DFT results

* tetragonal Zr3Ga2 (P4/mbm), (100) facet, film 10.9 angstroms in thickness: PBE vacuum work function 3.23 eV